First-principles data

| Crystal | Space group | Case | Method | Remark | Result | experimental value |
|---|---|---|---|---|---|---|
| CuNi3In2 | P-6m2 | +0.5% biaxial strain in the (0001) plane | GGA-PBEsol | doubtful | average in-plane stress (tensile positive) 1.304 GPa | - |
| Ge2BiSbTe5 | R3m | - | HSE | doubtful: the step to a band edge, which was taken from another method's bands, may not hold here | computed bandgap 0.38 eV | - |
| Sc5InN6 | Cmmm | - | r²SCAN | doubtful | hole conductivity effective mass (directional harmonic mean) 0.521 m0 | - |
| GaAl2P2As | Imm2 | - | GGA-PBEsol | - | unit cell dimension a 3.916 Å; b lattice parameter 3.917 Å; c-axis lattice parameter 16.56 Å; crystal density 3.408 g/cm^3; mean NN distance 2.385 Å | - |
| ZrTiNbN3 | Imm2 | - | GGA-PBE | - | electronic density of states near the Fermi level (within about 0.2 eV) 0.392 states/eV per atom | - |
| CsCl-type FeAl | - | (001) plane strained biaxially by +2% | GGA-PBE | - | magnetization M 0.38 μB per atom | - |
| GeS2 | P42/nmc | - | GW (G₀W₀@PBE) | - | computed bandgap 2.24 eV | GeS2 (phase not stated): band gap 3.4 eV |
| Hf3TiSe4Te4 | - | 2D sheet | PBE+SOC | doubtful | workfunction 4.82 eV | - |